Q: What does Hartree-Fock give for an In_Mn center (next to 3 Br and 3 Cl) in Mn2Cl2BrI (Cm) (on 1 of 8 sublattice sites) (remark: doubtful)?
A: The calculated largest gap near E_F is 6.418 eV.

Task: estimate the GAM result for a Mo_Ta center in TaNi3 (P63/mmc) (on 1 of 6 sublattice sites).
Answer: substitution energy E_sub 1.20 eV

Q: What does HSE06 give for the (110) surface of FeBi2F8 (C2/m) (11.5 Å film)?
A: The ionisation energy is 5.83 eV.

Q: What does LDA give for a neutral V_Pt center in PtAg5 (P4/mmm) (supercell size: 24 atoms, chemical potential limit: Pt-rich) (remark: doubtful: it includes the strain energy of another functional's geometry)?
A: The formation enthalpy is 1.39 eV.